First-principles data

| formula | space group | system | theory | remark | result |
|---|---|---|---|---|---|
| Al3As5BIn | R3m, no. 160 | - | HSE06 | doubtful: the gap is so narrow that the bands may be inverted | directionally averaged hole effective mass (harmonic mean) 0.229 mₑ |
| Al4Sb3As | Pm-3m | - | PBEsol | doubtful: the cell and its end members may not have kept one structure | E_mix (ref. AlAs and AlSb, both Fm-3m) 45.84 meV per atom |
| InAl3Sb2As2 | Cm | +0.8% biaxial strain in the (010) plane | HSE06 | - | calculated smallest direct gap 0.541 eV; ΔE vs. the undeformed cell 1.361 meV per atom; mean biaxial stress (tension positive) 0.991 GPa |
| potassium thallium oxide (KTlO) | R-3m, no. 166 | - | LDA | - | heat of formation -0.96 eV per atom |
| tantalum cobalt boride (TaCo2B2) | I4/mmm, no. 139 | - | PBEsol | - | heat of formation -0.63 eV per atom |
| Ga7As6Sb | R3m | - | r2SCAN | - | crystallographic density D_x 5.326 g/cm^3; average nearest-neighbor distance 2.463 Å; lattice constant a 4.056 Å; lattice parameter c 69.55 Å; average Ga-site bond length (4 nearest neighbors) 2.485 Å |
| TiAuZn2 | P4/mmm | - | MACE-MPA-0 (machine-learned potential) | - | heat of formation -0.23 eV per atom |
| intermetallic Co8Sn | I4/mmm, no. 139 | - | PBEsol | without LO-TO splitting | highest-frequency Γ mode without LO–TO splitting 301 1/cm |
| Cu2GeO4 | Fddd, no. 70 | (110) in-plane biaxial strain of +2%, no out-of-plane cell relaxation | CHGNet 0.3.0 (machine-learned potential) | without LO-TO splitting | highest-frequency Γ mode without LO–TO splitting 636 1/cm |
| barium zinc gallium germanide (BaZnGa2Ge) | I-4m2, no. 119 | - | SevenNet-0 (machine-learned potential) | without LO-TO splitting | highest-frequency Γ mode without LO–TO splitting 139 1/cm |
| Au2SSe3Tl2 | Amm2, no. 38 | +1.2% [010] uniaxial strain | PBEsol | - | mean atomic volume 25.7 A^3/atom |
| SSe3SnTi | P3m1, no. 156 | - | optB88-vdW | - | heat of formation -0.76 eV per atom |